{"compound": "Al₇GaN₈", "space_group": "Cm", "system": "point defect Ir_Al, an ordered alloy, on the 4b site with 4 N neighbours at a mean 1.89 Å, with the pure elements as reservoirs", "method": "DFT-HSE06", "remark": "a hybrid suits this metal reservoir poorly; not checked against measurements", "formation energy with Fermi level at valence band top (charge -2) [eV]": 15.03, "formation energy with Fermi level at valence band top (charge -3) [eV]": 19.96}